formula  space group  functional  calculated band gap [eV]
Cd2SnSiAs4  I-4, tetragonal  HSE06  0.84
GeB2Te  I-42d, tetragonal  DD-r2SCANH with spin-orbit coupling  1.01